DFT results

Compound; Space group; Theory; Debye temperature ΘD from the average sound velocity [K]
ordered Sn0.4Si0.2Ge0.4; Cm; PET-OMat-S (machine-learned potential); 275.6
Hf3Ir6Zn2Ga; Immm; DFT-PBEsol; 290.5
GdLuCo2Si2; Imma; MACE-MPA-0 (machine-learned potential); 338.1
Cd2AlAsN4; Pmn21; PET-OMat-S (machine-learned potential); 452.1
RbMg4PAs2; P4/mmm; DFT-PBEsol; 270.2
BiSbO4; Cmc21; DFT-PBEsol; 383.8
Rb2MgO2; Ibam; BEEF-vdW; 212.3
Lu2S2O6ClF; Pm; SevenNet-0 (machine-learned potential); 268.5